formula	system	theory	remark	result
free-standing ZrO2 slab (parent phase: polar orthorhombic Pca21, orientation: (011), cation layers: 4)	polar axis c, bare, faces named by its polarization as cut	r2SCAN+rVV10	not checked against measurements; the film left that phase as it relaxed, and what it became depends on the search	effective coordination number (ECoN) of cation layer 1 from the positive polar face 5.6; effective coordination number (ECoN) of cation layer 2 from the positive polar face 6.4; effective coordination number (ECoN) of cation layer 3 from the positive polar face 6.4; effective coordination number (ECoN) of cation layer 4 from the positive polar face 5.6
free-standing (-101) slab of monoclinic (P21/c) Hf0.5Zr0.5O2 with 12 cation layers	Hf and Zr in alternate planes, bare	r2SCAN+rVV10	not checked against measurements	effective CN in cation plane 1, numbered from the surface inward and averaged over both faces 4.9; effective CN in cation plane 2, numbered from the surface inward and averaged over both faces 6.8; effective CN in cation plane 3, numbered from the surface inward and averaged over both faces 6.7; effective CN in cation plane 4, numbered from the surface inward and averaged over both faces 6.8; effective CN in cation plane 5, numbered from the surface inward and averaged over both faces 6.8; effective CN in cation plane 6, numbered from the surface inward and averaged over both faces 6.8
free-standing HfO2 slab (parent phase: polar orthorhombic Pca21, orientation: (111), cation layers: 8)	polar axis c, with 1 × (F⁻ added on the positive face and O replaced by F on the negative face) per 45 Å² cell	r2SCAN+rVV10	not checked against measurements	effective coordination number (ECoN) of cation layer 1 from the positive polar face 5.8; effective coordination number (ECoN) of cation layer 2 from the positive polar face 6.8; effective coordination number (ECoN) of cation layer 3 from the positive polar face 6.8; effective coordination number (ECoN) of cation layer 4 from the positive polar face 6.8; effective coordination number (ECoN) of cation layer 5 from the positive polar face 6.8; effective coordination number (ECoN) of cation layer 6 from the positive polar face 6.8
free-standing fluorite (Fm-3m) CeO2(110) slab with 8 cation layers	with 2 HF taken up on each face per 42 Å² cell	r2SCAN+rVV10	not checked against measurements; sensitive to the arrangement of H	ECoN in cation layer 1 (numbered from the side with the higher vacuum level) 6.2; ECoN in cation layer 2 (numbered from the side with the higher vacuum level) 7.8; ECoN in cation layer 3 (numbered from the side with the higher vacuum level) 8.0; ECoN in cation layer 4 (numbered from the side with the higher vacuum level) 8.0; ECoN in cation layer 5 (numbered from the side with the higher vacuum level) 8.0; ECoN in cation layer 6 (numbered from the side with the higher vacuum level) 8.0
free-standing (100)-oriented anatase TiO2 film (I41/amd, 8 cation layers thick)	2×1 cell, with 2 H2O taken up on each face per 72 Å² cell	r2SCAN+rVV10	not checked against measurements	effective CN in cation plane 1, numbered from the surface inward and averaged over both faces 5.0; effective CN in cation plane 2, numbered from the surface inward and averaged over both faces 5.8; effective CN in cation plane 3, numbered from the surface inward and averaged over both faces 5.9; effective CN in cation plane 4, numbered from the surface inward and averaged over both faces 5.9